First-principles data

HSE06 gives a Cl-on-Te substitution neighboring a Cl-on-Te substitution in zinc-blende cadmium telluride (remark: the host may rearrange around Cl_Te–Cl_Te(0)) a net spin moment (charge 0) of 0 μB.
HSE06 predicts that the O self-interstitial in hafnia (Pca2$_{1}$, orthorhombic) has a net spin moment (charge 0) of 0 μB and a net spin moment (charge -2) of 0 μB.